Computed values

Task: estimate the r2SCAN+rVV10 result for C₉H₁₀BrNO (No. 9).
Answer: density of states effective mass for electrons 4.2 m_0, effective density of states in the conduction band at room temperature 2.2e+20 cm⁻³, energy of the next conduction band above the lowest one 0.27 eV, mh* 6.5 m_0, valence-band density-of-states effective mass 14 m_0 and effective density of states for holes at room temperature 1.4e+21 cm⁻³